Calculated properties

Calculations on yttrium-doped Al$_{0.75}$Sc$_{0.25}$N, hexagonal BN-like polymorph with planarity enforced, 2.08% cation-site doping (stress-free, one quasi-random Al35Sc12YN48 cell) with r2SCAN+rVV10 yield a mean Bader charge of Al of 2.51 e, a mean Bader charge of Sc of 1.88 e, a mean Bader charge of Y of 1.95 e and a mean Bader charge of N of -2.34 e.